[PBEsol ΔSCF on r2SCAN geometries] alpha-alumina, Hf_Al–O_i complex, charge +1, atom: O with 1 O at 1.43 Å and 3 Al at 1.87 to 1.99 Å, bonded to the defect's own O (remark: such values missed their lab check): O 1s core-level shift relative to the perfect crystal = 2.73 eV